Computed values

compound & symmetry & system & theory & remark & result \\
\hline
Ag₂BaSiS₄ & I222 & - & AM05 & doubtful: it includes the strain energy of another functional's geometry & formation energy from the elements -0.9 eV/atom \\
MoSnTe₄ & Pmmn & - & rVV10 & - & density of states N(E) averaged over approximately EF ± 0.4 eV 0.673 states/eV per atom; polycrystalline shear modulus in the Voigt-Reuss-Hill approximation 13.92 GPa; VRH Young's modulus 36.85 GPa; Poisson's ratio (Voigt–Reuss–Hill average) 0.323 \\
AlYMgSi₂ & P3m1 & - & HSE & - & formation energy from the elements -0.4 eV/atom \\
NaLiSc2Te4 & I-4 & - & r²SCAN+D3(BJ) & without LO-TO splitting & highest Γ-point phonon frequency 271 1/cm \\
TiRuRhGe & F-43m & - & r²SCAN & without LO-TO splitting & highest Γ-point phonon frequency 233 1/cm \\
InRh₂Fe & P4/mmm & -4.5% [100] uniaxial strain & HSE & - & softest optical mode frequency at q = 0 (negative if unstable) 133.8 1/cm \\
InPt₂Mg & Cmcm & - & GGA-PBEsol & - & Debye temperature derived from elastic moduli 258.6 K \\
WNi3 & I4/mmm & - & r²SCAN & - & ρ_calc 12.89 g/cm3; mean distance to the closest neighbouring atom 2.510 Å; cell length a 3.550 Å; lattice constant c 7.355 Å; average distance from the W site to its 12 nearest neighbors 2.541 Å \\
Pt₃TaMg₂ & P4/mmm & - & mBEEF & - & density of states N(E) averaged over approximately EF ± 0.2 eV 0.381 states/eV per atom \\
InZnLu₂ & P4/mmm & - & HSE12s & - & mean atomic volume 24 Å³ per atom \\
ZnRb₂GeSe₄ & I4̄2m & ε_biax = -3% in the (100) plane & r²SCAN & - & static dielectric constant ε0 8 \\
GaTaO₄ (gallium tantalate) & Cmmm & - & r²SCAN & - & cell length a 6.472 Å; b-axis lattice constant 6.667 Å; lattice constant c 3.025 Å; ρ_calc 8.005 g/cm3; mean distance to the closest neighbouring atom 1.977 Å \\
PbSiO₄ & P222₁ & - & GGA-PBEsol & - & formation energy from the elements -1.7 eV/atom \\
Li2SnSTe2 & P3m1 & - & PET-OMAD-S (machine-learned potential) & without LO-TO splitting & highest Γ-point phonon frequency 302 1/cm \\
V₂Hf₂C₃ & I4/mmm & - & SevenNet-0 (machine-learned potential) & without LO-TO splitting & highest Γ-point phonon frequency 702 1/cm \\
Si₂STe₃ & Cm & - & DFT-LDA & - & mean atomic volume 30 Å³ per atom \\
LuCuO2 & P63/mmc & - & WC & - & theoretical lowest direct bandgap 2.412 eV \\
WV₂B₆ & R3̄m & - & HISS & - & softest optical mode frequency at q = 0 (negative if unstable) 220.0 1/cm \\
Ag₂Rh & I4/mmm & - & HSEsol & - & mean atomic volume 16 Å³ per atom \\
Au₂ThK₂Te₄ & C2/m & - & r²SCAN & doubtful & static dielectric constant ε0 13 \\
BiAu₃Na₂KSb & R3m & - & DFT-LDA & without LO-TO splitting & highest Γ-point phonon frequency 198 1/cm \\
ZrCdAg₂S₄ & I4̄2m & ε_biax = -0.5% in the (100) plane & mBJ & - & theoretical lowest direct bandgap 2.047 eV \\
Si₄GeSn₃ & Pmm2 & - & MACE-MPA-0 (machine-learned potential) & - & mean atomic volume 26 Å³ per atom \\
Mg3Te2S & Cc & -0.75% biaxial strain in the (001) plane & GGA-PBEsol & - & mean atomic volume 29 Å³ per atom \\